| Formula | Symmetry | Method | Electron-phonon resistivity at 300 K [μΩ-cm] |
|---|---|---|---|
| Mo4Pt3Ir | Cmm2 | r2SCAN | 15 |